According to HSE06 ΔSCF, an Al atom (bonded to 4 O at 1.74 to 1.79 Å; 3.5 Å from the defect's centre; 3.7 Å into the amorphous Al2O3 from the interface) at an O vacancy (charge +2; 5.4 Å into the amorphous Al2O3 from the interface) in a stack of amorphous Al2O3 on β-Ga2O3(-201) (remark: atoms' shifts narrowly missed their lab check; one small model of the interface; the glass has partly ordered; includes a wider rearrangement of the stack; atoms move off their sites; the frozen core made Al's shifts 12% off in test molecules) has an Al 2p chemical shift from the average binding energy in the bulk-like region of the amorphous Al2O3 in the absence of the defect of 0.53 eV.
According to r2SCAN ΔSCF on HSE06 geometries, an Al atom (bonded to 5 O at 1.80 to 1.93 Å; 0.8 Å into the amorphous Al2O3 from the interface) in a stack of interface model of orthorhombic Hf0.5Zr0.5O2(100) on a-Al2O3 (remark: atoms' shifts narrowly missed their lab check; one small model of the interface; the alloy is an ordered stand-in; the frozen core made Al's shifts 12% off in test molecules) has an Al 2p BE shift (reference: mean peak position inside the amorphous Al2O3 film) of -0.05 eV.
At the r2SCAN ΔSCF level, an Al atom (bonded to 4 O at 1.74 to 1.82 Å; 3.0 Å into the amorphous Al2O3 from the electrode's outer plane) in a stack of TaN(001)/a-Al2O3/TaN(001) stack with 4.8 extra O atoms per nm² (remark: atoms' shifts narrowly missed their lab check; one small model of the interface; the stack has a lower, rebuilt form; the shift's zero is unsure by a few tenths of an eV; the frozen core made Al's shifts 12% off in test molecules) shows an Al 2p core-level shift with respect to the mean binding energy in a-Al2O3 3–5.5 Å from the metal of 0.17 eV.
According to PBEsol ΔSCF on HSE06 geometries, an Al atom (bonded to 1 F at 1.74 Å, 3 O at 1.76 to 2.09 Å and 1 Si at 2.40 Å; bonded to the added F; 2.2 Å into the amorphous Al2O3 from the interface) at an O vacancy with added F (charge -1; 1.1 Å into the amorphous Al2O3 from the interface) in a stack of amorphous Al2O3 on amorphous SiO2 (remark: atoms' shifts narrowly missed their lab check; one small model of the interface; atoms move off their sites; the frozen core made Al's shifts 12% off in test molecules) has an Al 2p chemical shift from the average binding energy in the bulk-like region of the amorphous Al2O3 in the absence of the defect of -1.26 eV, an Al 2p binding energy shift due to initial-state effects, relative to the line averaged over the interior of the amorphous Al2O3 before the defect is introduced of -1.03 eV and a final-state relaxation component of the aluminum 2p photoemission shift from the average line inside the amorphous Al2O3 before the defect is introduced of -0.23 eV.